Calculated properties

## ZrTi2C [Cmmm, #65]
DFT (PBEsol) results
volume: 15.4 Å³/atom